Simulation summary

formula, space group, case, functional, result
TiNb4AlC2, P-6m2, "Cd substituting for Al, 1 in 4", GGA-PBEsol, average distance from the impurity site to the 12 nearest atoms 2.993 Å
Ba3SrNb2O9, P-3m1, "calcium replacing barium (Ca_Ba) (12-fold site), 1 in 6", PET-OMat-S (machine-learned potential), ΔE_sub 0.89 eV